## beta-tin Si
RPBE results
remark: without LO-TO splitting
maximum zone-center phonon frequency (no LO-TO splitting): 324 cm-1
experiment: Si (diamond, Fd-3m): highest zone-centre phonon 519.5 cm⁻¹ (Raman)